DFT results

r²SCAN+rVV10 predicts that C12H14N2O10U (#2) has a volume of 10.5 Å³ per atom. DFT (r2SCAN) predicts that Ti6ZnAl (#123) has a volume of 16.4 Å³ per atom. r²SCAN+rVV10 gives Li3YSc2Te6 (#12) a volume of 26.6 Å³ per atom. r²SCAN+rVV10 gives Li3PaTi2Te6 (#12) a volume of 25.4 Å³ per atom. r²SCAN+U gives BaNiRu2O8 (#12) a volume of 15.4 Å³ per atom. DFT (r2SCAN) gives Zr3Zn5 (Cmcm) a volume of 17.4 Å³ per atom. DFT (r2SCAN) gives Ra2AcIrO6 (#12) a volume of 16.9 Å³ per atom. DFT (r2SCAN) predicts that Cu4AgAu5 (#123) has a volume of 15.1 Å³ per atom.